Calculated properties

ωB97X-D3(BJ) gives gaseous PtHMe3 (name: hydridotrimethylplatinum) a ∠(C–Pt–H)_max of 177 °.